When the reaction O-SiMe3* + WF6 → O-WF5* + SiMe3F (inhibitor's displacement; following O-H* + SiMe3(NMe2) → O-SiMe3* + HNMe2; the grafted Si is bonded to one O of the surface) on α-cristobalite SiO2(101) surface with a single-silanol density of 4.9 nm⁻² (1.63 nm² simulation cell) is calculated with transition-state theory on rev-vdW-DF2//r²SCAN+rVV10 (remark: not checked against measurements; a higher saddle may lie on the way), the log10 of the number of barrier crossings per second per free site from the gas at 1 Torr, 100 °C is -24.5, the log10 of the number of barrier crossings per second per free site from the gas at 1 Torr, 200 °C is -19.5, the log10 of the number of barrier crossings per second per free site from the gas at 1 Torr, 300 °C is -16.3, the log10 of the number of barrier crossings per second per free site from the gas at 1 Torr, 400 °C is -13.9, the base-10 logarithm of the rate constant (s⁻¹) at 100 °C, with the adsorbed state as the initial state is -17.0 and the base-10 logarithm of the rate constant (s⁻¹) at 200 °C, with the adsorbed state as the initial state is -11.4. When a Si atom (bonded to 2 Cl, and to 2 Si of the surface) of intact adsorbed SiCl2 on bare Si(100) slab with p(2×2) dimer buckling (surface coverage 0.85 nm⁻²) is calculated with PBEsol ΔSCF on r²SCAN+rVV10 geometries (remark: its lab check passed, but had no case like this; at best metastable, as a reacted form is lower), the E_B(Si 2p3/2) (adsorbate-free surface E_vac = 0, calibrated to one experimental line) is 106.00 eV and the XPS chemical shift of Si 2p3/2 from the substrate component is 1.66 eV. We ran ωB97M-V/SMD//B3LYP-D4 with no outer waters on the aqueous conversion of [MoO(OH)2(H2O)3]⁺ (distorted octahedral, doublet) to [MoO(OH)2(H2O)2]⁺ (square pyramidal, doublet) (reaction balanced with liquid water) (remark: not checked against measurements) and found that its standard-state Gibbs free energy change (25 °C) is 10.9 kJ mol⁻¹. When the (11-20) twin boundary in WC-type WC is calculated with PBEsol + spin-orbit coupling + Landauer transport (remark: the same calculation in r2SCAN missed its lab check on pure metals' clean boundaries), the area-normalized resistance is 17.3 fΩ m², the electron reflection coefficient R (mean) is 82.5 % and the G/A (Landauer) is 0.04767 ×10¹⁵ S/m².